Computed values

According to rev-vdW-DF2, CuNCO (P2$_{1}$/m) (remark: without LO-TO splitting) has a top zone-centre optical mode of 2242 1/cm.

At the GGA-PBEsol level, PbTl$_{2}$HgBr$_{4}$ (C2/m) (-1.5% biaxial strain in the (100) plane) shows a calculated band gap of 1.37 eV.

At the HISS level, NiPt$_{2}$Zr (I4/mmm) shows a Θ$_{D}$ (elastic) of 349.4 K.

At the r²SCAN level, CrTe2 (Pnnm) (remark: not the ground state) shows a cell volume per atom of 25.5 A^3/atom.

According to HSE06+D3(BJ), arsenic monosulfide (AsS) (Fm$\bar{3}$m) has a calculated band gap of 0.00 eV. Experimentally, AsS (realgar, P21/c) has an optical gap of 2.4 eV (photoconductivity).

At the HSE06 level, Ni$_{3}$Co$_{2}$W$_{2}$ (Cmmm) shows a magnetization M of 0.83 μB per atom.

At the GGA-PBEsol level, Co$_{3}$NiGe$_{3}$Si (R3) (-2.4% biaxial strain in the (10-10) plane, other dimensions held) shows a density of states N(E) averaged over approximately E$_{F}$ ± 0.2 eV of 0.404 states/eV per atom, an E$_{strain}$ of 20.19 meV/atom and a mean in-plane normal stress in the tension-positive convention of -12.36 GPa.

According to PET-OMat-S (machine-learned potential), Al$_{7}$NiFe$_{2}$Ru$_{4}$ (C2/m) (remark: without LO-TO splitting) has a top zone-centre optical mode of 371 1/cm.

According to GGA-PBEsol, HgMnF$_{2}$ (C2/m) (+3% biaxial strain in the (001) plane, other dimensions held) (remark: doubtful) has an E$_{strain}$ of 9.318 meV/atom.

According to DD-RSH-CAM, PbH$_{3}$BrClF (Pnma) has a calculated smallest valence-to-conduction band gap at the same k-point of 6.035 eV.

At the HSE06 level, Bi$_{2}$PbSn$_{2}$ (I4/mmm) (on the lattice of Sn2HgBi2) shows a calculated band gap of 0.00 eV.

According to GGA-PBEsol, FeCuBa$_{2}$O$_{3}$S (P4/nmm) (-1.2% biaxial strain in the (100) plane) has a magnetization M of 0.56 μB per atom.

At the r2SCAN+D3(BJ) level, bismuth monosulfide (BiS) (P$\bar{3}$m1) (+1.2% shear strain between [1-100] and [0001]) shows an E$_{strain}$ of 0.230 meV/atom and a shear stress of 0.227 GPa.

At the PET-MAD-S 1.6 (machine-learned potential) level, MgZr2Mo (P4/mmm) shows a second-order elastic constant C$_{44}$ of 34.67 GPa, a Voigt-Reuss-Hill Poisson ratio ν$_{VRH}$ of 0.317, a longitudinal sound speed in the polycrystalline material of 4.280 km/s, an aggregate shear-wave velocity V$_{S}$ of 2.213 km/s and a Θ$_{D}$ (elastic) of 267.0 K.

According to r2SCAN+D3(BJ), Sc$_{2}$CF$_{2}$ (R$\bar{3}$m) has a cell volume per atom of 13.0 A^3/atom.

According to SCAN+rVV10, Ba$_{2}$Cs$_{2}$AsSb (P4mm) has a calculated smallest valence-to-conduction band gap at the same k-point of 1.345 eV.

According to GGA-PBEsol, NbMoInC (P-3m1) has a second-order elastic constant C$_{33}$ of 299.3 GPa, a second-order elastic constant C$_{44}$ of 108.7 GPa, a Voigt-Reuss-Hill Poisson ratio ν$_{VRH}$ of 0.268, a longitudinal sound speed in the polycrystalline material of 5.913 km/s, an aggregate shear-wave velocity V$_{S}$ of 3.331 km/s and a Θ$_{D}$ (elastic) of 448.4 K.

According to r²SCAN, Ta2Sn2S7Se (P3m1) (+4.5% shear strain between [11-20] and [1-100]) has a density of states N(E) averaged over approximately E$_{F}$ ± 0.4 eV of 0.299 states/eV per atom.

According to r²SCAN, Ga$_{4}$InAlCu$_{2}$La$_{2}$ (Pmm2) has a cell volume per atom of 19.9 A^3/atom.

At the PET-OMat-S (machine-learned potential) level, HfIn$_{5}$N$_{6}$ (C2/m) shows an isotropic shear modulus μ (Hill approximation) of 67.95 GPa, a polycrystalline Young's modulus (Hill) of 177.1 GPa, a Voigt-Reuss-Hill Poisson ratio ν$_{VRH}$ of 0.303, a longitudinal sound speed in the polycrystalline material of 5.239 km/s, an aggregate shear-wave velocity V$_{S}$ of 2.787 km/s and a Θ$_{D}$ (elastic) of 392.0 K.

According to HSE06, Cd$_{3}$HgSe$_{2}$Te$_{2}$ (R3m) (-3% biaxial strain in the (10-10) plane) has a calculated band gap of 0.58 eV.

According to revTPSS, rock-salt HfN (Fm-3m) has a density of states N(E) averaged over approximately E$_{F}$ ± 0.2 eV of 0.302 states/eV per atom and an average v$_{F}$ of 10.90 10⁵ m/s.

At the HSE06 level, AlTl$_{2}$MgCa (I$\bar{4}$m2) (remark: doubtful: it includes the strain energy of another functional's geometry) shows a ΔH$_{f}$ of -0.16 eV atom⁻¹.

According to HSE06, GaSnF$_{5}$ (Immm) has a calculated band gap of 4.27 eV.

At the rev-vdW-DF2 level, Pt$_{2}$TiSe$_{3}$Te$_{3}$ (P3m1) shows a calculated band gap of 0.00 eV.

According to GGA-PBEsol, Ga$_{2}$RuMnGd (I$\bar{4}$m2) has a magnetization M of 0.82 μB per atom.

According to GGA-PBEsol, AlNi$_{4}$U (F$\bar{4}$3m) (+2% biaxial strain in the (001) plane) (remark: without LO-TO splitting) has a top zone-centre optical mode of 371 1/cm.

At the r2SCAN-L level, FeNaP (P4/nmm) (at 4.5 GPa) shows a cell volume per atom of 14.7 A^3/atom.

According to MS2, MoWNbTa (F$\bar{4}$3m) (+1.5% uniaxial strain along [001]) has a calculated band gap of 0.00 eV.

According to SG4, Cr3Si-type NiV$_{3}$ (-3% uniaxial strain along [111]) has a calculated band gap of 0.00 eV. As measured, unstrained NiV3 (A15, Pm-3n) has a band gap of 0 eV (a metal, no gap).

According to GGA-PBEsol, TiCo5 (F-43m) (+2.25% biaxial strain in the (001) plane) (remark: doubtful) has a magnetization M of 1.07 μB per atom.

According to HSE06+D3, C$_{4}$H$_{6}$N$_{4}$O$_{3}$Se$_{2}$ (P$\bar{1}$) (at 1 GPa) has a unit-cell edge length a of 5.351 Å, a lattice constant b of 8.803 Å, a cell parameter along the c axis of 9.349 Å, a mass density of 2.565 g/cm3, a mean NN distance of 1.257 Å and a minimum first-shell distance around O of 1.236 Å.